We ran optB88-vdW//rev-vdW-DF2 on the reaction Ru(Me-amd)* + O* → Ru* + CH3NC(CH3)(O)NCH3* on Ru(10-11) (Me-amd: N,N'-dimethylacetamidinate) (remark: the same calculation in rev-vdW-DF2 missed its lab check) and found that its energy barrier measured from the isolated adsorbed reactants is 2.23 eV.
When the reaction HCOOH* + O* → HCOO* + OH* on Mo(110) is calculated with RPBE//rev-vdW-DF2, the energy barrier measured from the isolated adsorbed reactants is 0.33 eV.
We ran rev-vdW-DF2 on the reaction WO2(CH3)Cl* + H* → WO2Cl* + CH4* on the W(110) surface (remark: this method missed its lab check; the saddle is only one stage's, and another may be higher; DFT didn't follow the whole path) and found that its energy barrier measured from the isolated adsorbed reactants is 1.33 eV.
We ran r²SCAN+rVV10//rev-vdW-DF2 on the reaction SiN(CH3)2* + H* → HN(CH3)2* + Si* on Si-terminated C49-TiSi2(021) (axes a < c < b) (remark: the same calculation in rev-vdW-DF2 missed its lab check; the saddle is only one stage's, and another may be higher; DFT didn't follow the whole path) and found that its energy barrier measured from the isolated adsorbed reactants is 1.47 eV.
When the reaction H2O* + Cl* → HCl* + OH* on the Al/Ni-terminated NiAl(110) surface is calculated with RPBE//rev-vdW-DF2 (remark: a lower minimum lies just before the saddle), the energy barrier measured from the isolated adsorbed reactants is 0.64 eV.
We ran r²SCAN+rVV10//rev-vdW-DF2 on the reaction CH2CHCHCH2O* + O* → CH2CHCHCHO* + OH* on the Rh(111) surface (remark: the same calculation in rev-vdW-DF2 missed its lab check; a lower path, on which other bonds change too, may exist; only an estimate, as no saddle converged; the slab's lower magnetic state isn't used) and found that its energy barrier measured from the isolated adsorbed reactants is 1.27 eV.
We ran RPBE//rev-vdW-DF2 on cyclo[CH(O)CH2CH2CHCHCH2CH2CH](ads) + O(ads) → cyclo[CCH2CH2CHCH(O)CH2CH2CH](ads) + OH(ads) on Ir(211) (remark: a lower path, on which other bonds change too, may exist) and found that its energy barrier measured from the isolated adsorbed reactants is 1.66 eV.
We ran RPBE//rev-vdW-DF2 on the formation of SiH3SiH2SiH2* and HCl* from Si3H8* and Cl* on the Si-terminated (011) facet of MnP-type RhSi (b < a < c setting) (remark: only an estimate, as no saddle converged) and found that its energy barrier measured from the isolated adsorbed reactants is 1.25 eV.
We ran RPBE//rev-vdW-DF2 on the reaction H2O* + O* → 2 OH* on Si-terminated tetragonal MoSi2(112) precovered with 14.5 O per nm² (1.24 nm² cell) (remark: the surface itself rearranges; the layer has a lower arrangement that the search missed; the layer rearranges into a lower form than its reference; may include a further rebuilding of the surface) and found that its energy barrier measured from the isolated adsorbed reactants is 0.08 eV.
We ran optB88-vdW//rev-vdW-DF2 on the reaction Ti(CH3CH(CH3)O)N* + H* → TiN* + CH3CH(CH3)OH* on N/Ti-terminated TiN(100) (remark: the same calculation in rev-vdW-DF2 missed its lab check; the saddle is only one stage's, and another may be higher; DFT didn't follow the whole path) and found that its energy barrier measured from the isolated adsorbed reactants is 1.95 eV.
We ran r²SCAN+rVV10//rev-vdW-DF2 on the reaction CH3C(N)NC(CH2)CHO* + O* → CH3C(N)NC(CH2)CO* + OH* on the Cu(111) surface (remark: the same calculation in rev-vdW-DF2 missed its lab check) and found that its energy barrier measured from the isolated adsorbed reactants is 1.05 eV.